Computed values

With HSE06 on r²SCAN+rVV10 geometries, we obtain for an unsupported (101) nanosheet comprising 6 cationic layers of orthorhombic Pca21-Hf0.5Zr0.5O2 (polar axis [001], Hf planes alternating with Zr planes, adsorbed F⁻ (positive face) and F on O sites (negative face), each at a coverage of 1 per 37 Å²) (remark: not checked against measurements; the bare film is only metastable) a ΔE_rxn per surface charge pair for bare slab + HF → modified slab + H2O of -3.559 eV and a ΔIP vs. bare film (bulk VBM reference, mean of both surfaces) of 0.44 eV. Calculations on a freestanding ZrO2 membrane with (100) faces and 6 cation layers, derived from the antipolar orthorhombic Pbca polymorph (reference cell for hkl: 10.1 × 5.3 × 5.1 Å, adsorbate loading per face: 2 NH3 per 27 Å²) with PBEsol on r²SCAN+rVV10 geometries (remark: not checked against measurements; the bare film is only metastable) yield an adsorption energy per NH3 relative to the bare film (negative if favorable) of -1.168 eV.